formula; space group; theory; result
SrRuZn2Ga; P4/mmm; r2SCAN meta-GGA; energy of formation -0.30 eV per atom
Li3CmI6; C2; r2SCAN+rVV10; "mean Bader basin volume (Li) 4.3 Å³; mean Bader basin volume (Cm) 21.2 Å³; mean Bader basin volume (I) 49.8 Å³"